{"compound": "amorphous InGaZnO4", "system": "In atom (bonded to 6 O; 3.84 Å from the defect) at an O vacancy holding two H (charge 0; as two H on metals; the missing O was bonded to 2 In and 1 Ga; nearest metals In at 2.0 Å, Ga at 2.0 Å, In at 2.9 Å, Ga at 3.6 Å and Ga at 3.9 Å)", "method": "DFT (r2SCAN)", "remark": "not checked against measurements; a learned potential made the glass; includes a lasting rearrangement of the glass; with the core hole its sign may differ", "ΔEB(In 1s, initial state) with respect to the pristine-film In average [eV]": -0.26, "change in the atom's initial-state In 1s binding energy on introducing the defect [eV]": 0.07}